Calculations on In<sub>2</sub>GaP<sub>3</sub> (#44) with PET-OMAD-S+D3(BJ) (machine-learned potential) (remark: without LO-TO splitting) yield a highest zone-center phonon frequency of 371 cm⁻¹.